DFT results

| Crystal | Symmetry | Case | Theory | Result |
|---|---|---|---|---|
| ordered ZnSn0.25Ge0.25Si0.5N2 | P1 | -1% axial strain in the [100] direction | PBE | lattice constant a 5.179 Å; lattice constant b 5.491 Å; lattice constant c 6.516 Å; density 5.566 g/cm³; mean distance to the nearest neighbour 1.865 Å; shortest distance from Sn to its first shell of neighbours 2.032 Å |
| ordered Ga0.875Al0.125P | P3m1 | -2% (0001) biaxial strain | PBEsol | lattice constant a 3.758 Å; lattice constant c 25.49 Å; density 4.063 g/cm³; mean distance to the nearest neighbour 2.323 Å; shortest distance from P to its first shell of neighbours 2.322 Å; longest distance from P to its first shell of neighbours 2.369 Å |